compound; system; theory; shortest bond from adsorbate N to surface Ge [Å]; largest change in C-N bond length on adsorption [Å]; largest change in C-H bond length on adsorption [Å]
HNMe2 adsorbed on bare Ge(100), with buckled dimers (p(2×2)); coverage 0.78 per nm², intact; r2SCAN+rVV10; 2.10; 0.025; -0.011